Simulation summary

[DD-PBE0 on HSE06 geometries] bixbyite indium oxide, Ti_In-N_O, charge +1, spin 1/2, on the In site with 6 O at a mean 2.19 Å, about C1 symmetry, nucleus: In with 5 O at 2.09 to 2.20 Å and 1 N at 2.50 Å, 2.5 Å from the atom with the most spin (remark: this charge is never the stable one; the isotropic part lacks core polarization): isotropic hyperfine coupling constant a_iso for ¹¹⁵In = -200 MHz, axial hyperfine parameter b for indium-115 (with A∥ = a + 2b) = 10.9 MHz